First-principles data

Formula & Symmetry & Method & Result \\
\hline
Ca2ScMn6Si6 & I4/mmm & DFT (r2SCAN) & mean Bader effective charge QB of Ca 1.38 e; mean Bader effective charge QB of Sc 1.61 e; mean Bader effective charge QB of Mn 0.32 e; mean Bader effective charge QB of Si -1.05 e \\
EuMnOSe & Cmc2_1 & DFT (r2SCAN) & mean Bader effective charge QB of Eu 1.52 e; mean Bader effective charge QB of Mn 1.22 e; mean Bader effective charge QB of O -1.40 e; mean Bader effective charge QB of Se -1.34 e \\
PbBi2Se4 & R-3m & r²SCAN+rVV10 & mean Bader effective charge QB of Pb 0.93 e; mean Bader effective charge QB of Bi 1.11 e; mean Bader effective charge QB of Se -0.79 e \\
Mg4Ru & I4/m & DFT (r2SCAN) & mean Bader effective charge QB of Mg 1.31 e; mean Bader effective charge QB of Ru -5.22 e \\